First-principles data

LiF(001) with a Ta(110) overlayer
functional: r2SCAN+rVV10
remark: this method failed a lab check: a work of adhesion's change between two substrates
work of separation: 0.31 J/m²
work of adhesion (at most twice the metal's surface energy): 0.31 J/m²
contact angle: 153 degrees

P63/mmc La(0001) on P63/mmc Ti3Al(0001)
functional: r2SCAN+rVV10
work of separation: 2.61 J/m²
shortest distance across: 2.91 Å
contact potential: -1.00 eV